According to r2SCAN meta-GGA, Ga2SiS (P-4m2) (carriers: holes, per-atom: 0.1) (remark: the doped crystal may be unstable) has a superconducting temperature with 0.1 holes per atom in r2SCAN of 2.5 K, a superconducting temperature by anisotropic theory with 0.1 holes per atom in r2SCAN of 2.5 K, an electron-phonon coupling λ with 0.1 holes per atom in r2SCAN of 0.55 and a logarithmic mean energy of the phonons that couple with 0.1 holes per atom in r2SCAN of 14.3 meV.